ordered Hf0.5Ti0.5N (C2, no. 5) by PET-MAD-S 1.6 (machine-learned potential) -> energy of formation -1.9 eV per atom
Ga6P4AsSb (Cm, no. 8) by GGA-PBE -> energy of formation -0.3 eV per atom
InScO3 (R3c, no. 161) by GGA-PBE -> energy of formation -2.5 eV per atom
Cd2GaTaBi4 (Pmm2, no. 25) by PET-OMat-S (machine-learned potential) -> energy of formation 0.4 eV per atom
BiIn3O6 (R3, no. 146) by PW91 (remark: doubtful: it includes the strain energy of another functional's geometry) -> energy of formation -1.4 eV per atom
TaVSe5 (I4mm) by GGA-PBEsol -> energy of formation -0.2 eV per atom
Ga3Al4As7 (R3m, no. 160), ordered R3m structure with 43% unlike-atom pairs by WC (remark: doubtful: it includes the strain energy of another functional's geometry) -> energy of formation -0.4 eV per atom
zinc-blende InP (F-43m, no. 216) by GGA-PBE -> energy of formation -0.2 eV per atom [observed: formation enthalpy = -88.7 kJ/mol (298 K)]
Cs2PbPBr (Cmmm, no. 65) by PET-OMAD-S (machine-learned potential) -> energy of formation -0.6 eV per atom
CoPt (P63/mmc) by LDA -> energy of formation 0.0 eV per atom [observed: CoPt (P4/mmm): formation enthalpy = -26.8 kJ/mol, or -0.139 eV/atom (ordered)]
Mg2Mn4S5Se (P3m1, no. 156) by revPBE (remark: doubtful: it includes the strain energy of another functional's geometry) -> energy of formation -0.8 eV per atom
LaH2F (P6/mmm, no. 191) by PW91 -> energy of formation -1.7 eV per atom
ordered In0.5Al0.5Bi (P3m1, no. 156) by GGA-PBE -> energy of formation 0.0 eV per atom
Ni2AlSb (Pmn21) by GGA-PBE -> energy of formation -0.3 eV per atom
CuCoSe2 (P3m1, no. 156) by PET-OMat-S (machine-learned potential) (remark: not the ground state) -> energy of formation -0.1 eV per atom
Pd4ZnPb (P-6m2, no. 187) by optB88-vdW (remark: doubtful: it includes the strain energy of another functional's geometry) -> energy of formation -0.3 eV per atom
V3Mn3Sn2 (Pm) by GGA-PBE (remark: doubtful: it includes the strain energy of another functional's geometry) -> energy of formation 0.0 eV per atom
In3GaAl2N6 (P3m1, no. 156) by GGA-PBE (remark: doubtful: it includes the strain energy of another functional's geometry) -> energy of formation -0.4 eV per atom
SnSiO4 (P321) by LDA (remark: doubtful: it includes the strain energy of another functional's geometry) -> energy of formation -2.3 eV per atom
In3PAs2 (P3m1, no. 156) by GGA-PBEsol -> energy of formation -0.2 eV per atom
HfGe2SiO8 (Pm, no. 6) by vdW-DF2 -> energy of formation -2.4 eV per atom
ordered ZnS0.5Te0.5 (P3m1, no. 156) by GGA-PBEsol -> energy of formation -0.5 eV per atom
Sr2MgReS6 (I4/m, no. 87) by MACE-MPA-0 (machine-learned potential) (remark: doubtful: it relaxed to a cell whose proportions differ from the given one's by over 8%) -> energy of formation -1.1 eV per atom
NiCo2Si2 (P3m1) by MACE-MPA-0 (machine-learned potential) -> energy of formation -0.4 eV per atom